Relaxed structures from a DFT study of interstitial H at the perfect screw dislocation in InP (F-43m)

They can include metastable forms and reference structures, such as a clean host or a free molecule. Learned potentials proposed many of the starting structures, and made any amorphous part.

The defect in the dipole's cell (HIn288P288, charge +1), relaxed in r2SCAN:
577
Lattice="22.1075 -20.4519 2.0873 21.4886 20.4519 -2.0897 0 0 16.707" pbc="T T T"
In 31.313 10.657 -1.014
P 14.399 9.714 -0.796
P 28.891 9.855 -0.784
In 14.392 7.159 -0.703
P 26.484 6.429 -0.594
P 21.647 9.804 -0.567
In 16.805 10.582 -0.637
In 24.053 10.68 -0.606
P 16.806 13.14 -0.609
In 26.457 14.114 -0.633
P 19.25 6.373 -0.541
In 21.653 7.248 -0.517
P 24.049 13.237 -0.539
In 19.209 14.017 -0.514
In 19.278 3.821 -0.38
P 19.189 16.572 -0.358
In 21.588 17.459 -0.332
In 42.384 0.417 0.014
P 21.502 20.006 -0.037
In 6.025 0.502 0.103
In 31.284 0.546 0.198
P 35.31 2.657 0.2
P 26.753 -3.8 0.412
In 14.699 -3.074 0.411
P 5.92 3.04 0.412
In 37.618 3.775 0.379
In 29.166 -2.929 0.507
P 12.347 -4.045 0.738
In 8.329 3.849 0.676
In 12.284 -6.56 0.82
P 8.33 6.416 0.782
P 31.628 -7.222 0.858
In 32.509 7.251 0.918
P 10.749 9.774 1.019
P 32.546 9.806 1.04
In 10.748 7.209 1.132
P 9.835 -7.24 1.19
In 34.027 -6.386 1.23
In 13.173 10.58 1.249
P 33.987 -3.789 1.326
In 30.086 3.99 1.331
P 30.091 6.512 1.275
In 27.684 10.709 1.334
P 13.231 2.888 1.378
P 15.616 6.334 1.421
P 27.694 13.27 1.418
P 11.151 -0.613 1.519
H 34.765 2.661 1.516
In 18.025 7.198 1.531
In 25.273 7.285 1.498
P 18.02 9.756 1.466
P 25.276 9.841 1.47
In 20.426 10.63 1.522
In 15.583 13.989 1.462
P 4.943 -3.78 1.642
In 36.43 -3.063 1.624
In 7.341 -2.87 1.563
P 27.726 3.011 1.636
In 15.628 3.776 1.584
P 22.871 6.404 1.577
P 20.419 13.186 1.573
In 22.823 14.063 1.568
P 20.491 2.962 1.738
In 22.887 3.849 1.733
P 22.793 16.616 1.739
P 36.25 -0.503 1.933
In 13.46 0.381 2.003
In 27.705 0.445 1.978
P 18.201 -0.469 2.111
P 25.334 -0.419 2.064
In 20.591 0.419 2.062
In 38.695 0.367 2.067
In 2.39 0.458 2.076
P 7.239 -0.351 2.168
P 20.818 -17.486 2.392
In 23.221 -16.597 2.407
P 23.1 -3.837 2.391
In 18.282 -3.016 2.385
In 25.501 -2.955 2.448
P 15.883 -3.894 2.525
P 38.666 2.91 2.501
In 4.724 3.88 2.518
P 23.186 -14.043 2.561
In 18.349 -13.246 2.603
In 25.594 -13.174 2.642
In 20.743 -9.819 2.612
P 20.728 -7.264 2.558
In 23.135 -6.389 2.567
P 15.932 -14.133 2.709
P 18.331 -10.692 2.666
P 25.59 -10.614 2.67
P 28.002 -7.18 2.722
In 15.894 -6.446 2.664
P 30.454 -3.76 2.71
In 11.037 -3.015 2.696
In 27.998 -9.74 2.813
P 9.555 3.125 2.836
In 13.486 -9.851 2.884
P 13.488 -7.3 2.923
In 30.424 -6.338 2.906
P 33.754 6.523 3.024
In 9.487 0.591 3.086
In 31.278 0.57 3.155
In 31.316 10.691 3.163
P 35.285 -7.314 3.297
In 8.622 -6.32 3.321
P 11.985 6.344 3.271
In 11.99 3.773 3.392
In 28.881 7.312 3.416
P 14.383 9.757 3.384
P 28.9 9.865 3.406
P 8.663 -3.75 3.515
In 32.828 -3.044 3.518
P 31.169 3.118 3.476
In 33.446 4.107 3.479
In 14.394 7.193 3.476
In 16.798 10.599 3.538
In 26.457 14.102 3.536
P 19.243 6.352 3.635
P 26.485 6.439 3.585
P 21.646 9.792 3.608
In 24.052 10.668 3.571
P 16.792 13.159 3.564
P 24.051 13.225 3.634
P 37.684 -3.904 3.684
P 16.853 2.916 3.719
In 26.501 3.885 3.708
In 21.647 7.235 3.658
In 19.2 14.028 3.664
In 40.084 -3.025 3.824
In 3.705 -2.948 3.775
P 24.108 3.002 3.834
In 19.259 3.796 3.799
P 19.171 16.585 3.823
In 21.573 17.469 3.85
P 40.002 -0.473 4.091
P 29.026 -0.358 4.062
In 16.895 0.38 4.136
In 42.397 0.415 4.149
In 24.183 0.456 4.144
P 14.457 -0.488 4.248
P 3.538 -0.414 4.156
P 21.808 -0.444 4.162
In 35.223 0.351 4.173
In 5.91 0.459 4.242
P 21.466 20.016 4.151
P 24.432 -17.45 4.476
In 19.595 -16.651 4.511
P 19.498 -3.872 4.482
In 21.896 -2.989 4.461
In 19.523 -6.424 4.644
P 26.738 -3.785 4.585
In 14.634 -3.032 4.586
P 5.947 3.02 4.59
In 37.439 3.803 4.63
P 19.557 -14.093 4.676
P 26.804 -14.018 4.736
In 21.968 -13.21 4.656
P 21.956 -10.653 4.703
In 24.368 -9.779 4.745
P 17.117 -7.296 4.738
P 24.359 -7.22 4.675
In 29.135 -2.884 4.666
P 32.934 -0.627 4.712
In 17.127 -9.848 4.77
In 26.768 -6.346 4.777
In 14.753 -13.267 4.852
In 29.212 -13.169 4.924
P 14.717 -10.718 4.929
P 29.209 -10.614 4.918
P 12.193 -3.774 4.887
P 35.043 2.87 4.898
In 8.329 3.965 4.898
P 31.635 -7.251 5.038
In 12.229 -6.364 4.989
P 8.317 6.497 4.972
In 31.63 -9.811 5.153
In 32.487 7.333 5.193
P 10.752 9.788 5.198
P 32.532 9.865 5.237
In 10.755 7.225 5.306
P 9.828 -7.2 5.371
In 34.083 -6.57 5.398
P 34.144 -4.048 5.479
P 30.099 6.446 5.481
In 13.173 10.589 5.465
In 27.671 10.714 5.515
P 13.215 2.825 5.589
P 15.61 6.31 5.59
P 18.021 9.747 5.63
P 25.27 9.833 5.65
P 27.674 13.265 5.602
In 7.367 -2.917 5.713
In 30.017 3.886 5.655
In 18.019 7.187 5.703
In 25.267 7.276 5.683
In 20.427 10.627 5.694
P 20.426 13.186 5.739
In 15.581 13.988 5.652
In 22.833 14.066 5.738
P 4.955 -3.797 5.809
In 36.496 -3.073 5.789
P 27.647 3.031 5.843
In 15.615 3.745 5.769
P 22.865 6.404 5.755
P 20.494 2.963 5.912
In 22.891 3.851 5.906
P 22.812 16.622 5.901
In 9.465 0.553 6.036
P 36.564 -0.52 6.129
In 27.81 0.491 6.132
P 18.195 -0.48 6.207
P 25.412 -0.401 6.246
In 20.576 0.416 6.199
In 38.905 0.4 6.245
P 7.125 -0.412 6.293
In 2.373 0.455 6.287
In 13.356 0.344 6.435
In 18.269 -3.022 6.543
P 20.814 -17.493 6.569
In 23.214 -16.604 6.577
P 23.113 -3.829 6.579
In 25.513 -2.939 6.636
P 23.185 -14.05 6.736
P 20.733 -7.258 6.742
In 23.141 -6.384 6.749
P 15.872 -3.905 6.657
P 38.684 2.927 6.656
In 4.719 3.878 6.667
In 18.353 -13.24 6.786
In 25.593 -13.175 6.819
P 25.583 -10.619 6.845
In 20.744 -9.814 6.794
In 15.893 -6.456 6.825
P 30.408 -3.798 6.849
P 15.935 -14.105 6.92
P 18.332 -10.686 6.852
P 27.987 -7.206 6.892
In 13.489 -9.848 7.028
In 27.996 -9.765 6.985
P 13.478 -7.295 7.019
P 32.94 -0.612 6.972
P 9.547 2.986 6.963
In 30.402 -6.361 7.069
In 11.042 -3.125 7.13
In 33.711 3.803 7.135
P 33.757 6.37 7.166
In 32.836 -3.137 7.444
P 11.97 6.337 7.442
In 31.299 10.688 7.376
In 8.6 -6.34 7.516
In 11.943 3.772 7.542
P 35.277 -7.306 7.552
P 11.152 -0.611 7.611
P 31.318 2.997 7.649
In 14.393 7.158 7.649
In 28.868 7.321 7.576
P 14.401 9.713 7.554
P 28.884 9.867 7.581
P 8.612 -3.785 7.731
In 16.808 10.579 7.709
In 24.055 10.679 7.749
P 16.812 13.134 7.729
In 26.458 14.115 7.723
P 19.251 6.372 7.813
P 26.477 6.434 7.771
In 21.655 7.247 7.839
P 21.648 9.803 7.787
P 24.05 13.237 7.815
In 19.212 14.017 7.834
P 37.671 -3.905 7.894
In 3.725 -2.936 7.941
P 16.886 2.931 7.901
In 26.472 3.879 7.946
In 40.07 -3.027 8.018
P 24.083 2.999 8.023
In 19.28 3.821 7.975
P 19.197 16.572 7.987
In 21.594 17.458 8.016
In 35.155 0.334 8.11
P 39.995 -0.481 8.347
P 3.63 -0.397 8.326
P 21.767 -0.438 8.329
P 28.917 -0.417 8.288
In 17.102 0.405 8.309
In 24.159 0.45 8.291
P 21.512 20.004 8.305
P 14.771 -0.532 8.4
In 42.38 0.417 8.363
In 6.029 0.501 8.453
In 21.875 -2.984 8.632
In 31.253 0.548 8.558
P 24.423 -17.448 8.652
In 19.597 -16.632 8.683
P 19.475 -3.866 8.654
In 21.975 -13.207 8.831
In 19.508 -6.421 8.82
P 26.748 -3.803 8.766
In 14.7 -3.071 8.766
P 5.926 3.038 8.761
In 37.42 3.753 8.789
P 19.566 -14.082 8.854
P 26.806 -14.017 8.913
P 21.96 -10.653 8.88
In 24.37 -9.782 8.924
P 17.098 -7.289 8.917
P 24.36 -7.226 8.854
In 29.159 -2.928 8.864
In 14.693 -13.246 9.034
In 17.109 -9.846 8.951
In 26.769 -6.358 8.953
P 35.025 2.811 9.013
In 8.333 3.848 9.027
In 29.209 -13.148 9.134
P 14.688 -10.687 9.112
P 29.213 -10.593 9.107
P 12.349 -4.041 9.092
P 8.331 6.414 9.134
P 31.63 -7.222 9.211
In 12.286 -6.556 9.177
In 31.64 -9.792 9.334
In 32.539 7.247 9.315
P 10.749 9.771 9.37
P 32.546 9.805 9.404
In 10.748 7.206 9.484
P 9.832 -7.216 9.555
In 34.028 -6.384 9.583
P 30.106 6.502 9.634
In 13.173 10.575 9.6
P 33.993 -3.788 9.679
P 13.231 2.889 9.732
In 30.107 3.97 9.727
In 27.681 10.715 9.701
P 15.616 6.334 9.774
P 18.019 9.757 9.818
P 25.273 9.845 9.829
P 27.692 13.275 9.778
In 15.59 13.969 9.801
In 7.341 -2.87 9.919
P 11.151 -0.611 9.873
In 15.628 3.776 9.937
P 22.869 6.405 9.936
In 18.024 7.199 9.884
In 25.271 7.288 9.863
In 20.425 10.63 9.875
P 20.417 13.187 9.925
In 22.822 14.064 9.921
P 4.944 -3.78 9.996
In 36.434 -3.046 9.966
P 27.731 3.016 10.004
P 20.488 2.963 10.098
In 22.882 3.85 10.1
P 22.792 16.617 10.093
P 36.262 -0.495 10.289
In 27.698 0.451 10.34
P 25.329 -0.42 10.422
In 13.46 0.382 10.357
In 20.592 0.419 10.418
In 38.701 0.38 10.418
In 2.399 0.457 10.422
P 18.201 -0.469 10.467
P 7.239 -0.351 10.522
P 20.811 -17.488 10.743
P 23.098 -3.839 10.745
In 18.283 -3.016 10.74
In 23.214 -16.598 10.756
In 25.498 -2.956 10.802
P 38.659 2.919 10.836
P 23.183 -14.045 10.915
P 20.726 -7.267 10.912
In 23.132 -6.392 10.921
P 15.884 -3.893 10.88
In 4.732 3.88 10.865
In 18.332 -13.257 10.958
In 25.592 -13.175 10.995
P 18.327 -10.7 11.021
P 25.588 -10.615 11.023
In 20.737 -9.824 10.966
In 15.895 -6.446 11.02
P 15.918 -14.137 11.069
P 28.001 -7.183 11.075
P 30.458 -3.764 11.059
In 11.038 -3.014 11.052
In 13.483 -9.848 11.248
In 27.997 -9.742 11.167
P 9.555 3.125 11.19
In 33.785 3.775 11.194
P 13.489 -7.298 11.279
In 30.423 -6.34 11.258
P 33.783 6.343 11.331
In 9.487 0.591 11.441
In 31.274 0.583 11.506
In 31.323 10.679 11.53
P 35.287 -7.321 11.646
P 11.984 6.344 11.624
In 8.62 -6.312 11.688
In 11.99 3.773 11.745
P 14.382 9.755 11.737
P 31.355 3.118 11.772
In 14.394 7.192 11.83
In 28.895 7.303 11.765
P 28.903 9.859 11.763
P 8.662 -3.743 11.875
In 32.833 -3.042 11.866
P 26.492 6.439 11.943
In 16.798 10.597 11.891
In 24.047 10.672 11.928
P 16.79 13.157 11.917
In 26.453 14.106 11.894
P 37.703 -3.931 12.003
P 19.239 6.354 11.991
In 21.642 7.238 12.014
P 21.642 9.795 11.963
P 24.047 13.228 11.99
In 19.198 14.027 12.016
In 3.704 -2.947 12.13
P 16.849 2.916 12.074
In 26.513 3.884 12.076
In 40.093 -3.028 12.17
P 24.116 3.004 12.195
In 19.255 3.798 12.156
P 19.169 16.585 12.176
In 21.571 17.47 12.205
P 40.028 -0.475 12.426
P 29.032 -0.363 12.413
P 3.537 -0.413 12.509
P 21.809 -0.444 12.518
In 16.894 0.38 12.49
In 35.251 0.368 12.526
In 42.418 0.415 12.492
In 24.185 0.457 12.503
P 21.467 20.017 12.506
P 14.456 -0.489 12.602
In 5.909 0.459 12.596
P 24.442 -17.45 12.816
P 19.498 -3.874 12.836
In 21.895 -2.989 12.815
In 19.582 -16.649 12.853
P 26.738 -3.787 12.937
In 14.634 -3.033 12.941
P 5.947 3.021 12.943
P 19.554 -14.093 13.028
In 21.964 -13.211 13.009
P 24.358 -7.22 13.028
In 19.521 -6.426 12.998
In 29.136 -2.888 13.012
P 32.953 -0.634 13.045
In 37.438 3.78 12.97
P 26.805 -14.019 13.088
P 21.955 -10.653 13.056
In 17.121 -9.855 13.124
In 24.366 -9.779 13.098
P 17.116 -7.302 13.092
In 26.767 -6.347 13.129
In 14.711 -13.277 13.195
P 12.193 -3.776 13.242
P 35.04 2.877 13.187
In 29.213 -13.171 13.277
P 14.714 -10.726 13.285
P 29.207 -10.617 13.271
In 12.228 -6.366 13.346
In 8.329 3.964 13.252
P 8.316 6.496 13.326
P 31.633 -7.259 13.389
In 31.629 -9.817 13.505
In 32.541 7.22 13.466
P 10.751 9.787 13.552
P 32.547 9.782 13.569
P 9.83 -7.208 13.73
In 34.081 -6.586 13.748
In 10.755 7.224 13.66
P 34.145 -4.068 13.823
P 30.126 6.42 13.817
In 13.172 10.585 13.819
P 13.212 2.825 13.943
In 30.121 3.854 13.924
P 15.607 6.311 13.945
In 27.672 10.711 13.865
In 25.267 7.277 14.032
P 18.017 9.751 13.989
P 25.269 9.834 14.003
In 20.423 10.629 14.049
P 27.673 13.264 13.955
In 15.582 13.976 14.012
In 36.519 -3.15 14.111
In 7.363 -2.914 14.071
In 15.611 3.746 14.124
P 22.864 6.405 14.108
In 18.015 7.19 14.059
P 20.421 13.188 14.095
In 22.828 14.069 14.094
P 4.951 -3.794 14.167
P 27.719 3.034 14.179
P 20.493 2.963 14.265
In 22.89 3.852 14.26
P 22.806 16.625 14.259
P 36.642 -0.615 14.392
In 9.463 0.553 14.392
In 27.825 0.493 14.482
P 18.194 -0.482 14.561
P 7.121 -0.41 14.65
P 25.425 -0.397 14.601
In 20.575 0.416 14.553
In 38.947 0.385 14.586
In 2.374 0.457 14.642
In 13.355 0.344 14.788
P 20.844 -17.491 14.891
In 23.236 -16.6 14.917
P 23.116 -3.827 14.932
In 18.267 -3.025 14.896
P 15.871 -3.91 15.011
In 25.517 -2.937 14.988
P 38.772 2.923 14.95
In 4.72 3.878 15.021
P 23.189 -14.047 15.087
In 18.344 -13.245 15.137
In 20.743 -9.815 15.146
P 20.734 -7.258 15.096
In 23.142 -6.383 15.102
In 25.596 -13.173 15.172
P 18.333 -10.689 15.205
P 25.583 -10.618 15.198
P 27.985 -7.209 15.245
In 15.889 -6.462 15.177
P 30.405 -3.809 15.198
P 15.931 -14.117 15.258
In 27.996 -9.767 15.338
P 32.955 -0.643 15.304
P 9.543 2.987 15.32
In 33.698 3.794 15.335
In 13.48 -9.861 15.378
P 13.476 -7.306 15.374
In 30.4 -6.369 15.42
In 11.041 -3.126 15.483
P 33.771 6.348 15.519
In 32.834 -3.162 15.786
P 11.969 6.337 15.797
P 35.275 -7.311 15.906
In 8.601 -6.343 15.869
In 11.941 3.772 15.897
In 28.876 7.308 15.894
P 11.15 -0.612 15.964
P 31.347 2.991 16.005
P 8.612 -3.787 16.085
P 37.67 -3.92 16.255
In 3.72 -2.933 16.298
In 35.247 0.142 16.347
P 16.884 2.931 16.254
In 26.496 3.873 16.265
In 40.067 -3.036 16.374
P 24.099 3 16.365
P 28.942 -0.415 16.639
In 24.163 0.451 16.641
P 39.999 -0.488 16.708
P 3.624 -0.395 16.686
P 21.77 -0.437 16.681
In 17.1 0.404 16.662
P 14.77 -0.534 16.753
P 24.424 -17.446 17.005
In 19.664 -16.624 17.005
P 19.476 -3.866 17.007
In 21.877 -2.983 16.985
P 19.575 -14.077 17.202
In 21.981 -13.201 17.183
P 21.964 -10.647 17.232
P 24.363 -7.222 17.207
In 19.508 -6.42 17.173
P 26.807 -14.017 17.267
In 17.108 -9.847 17.3
In 24.373 -9.778 17.277
P 17.098 -7.29 17.27
In 26.772 -6.355 17.306
In 14.705 -13.257 17.368
In 29.21 -13.147 17.488
P 14.689 -10.696 17.462
P 29.213 -10.593 17.461
In 31.64 -9.792 17.688
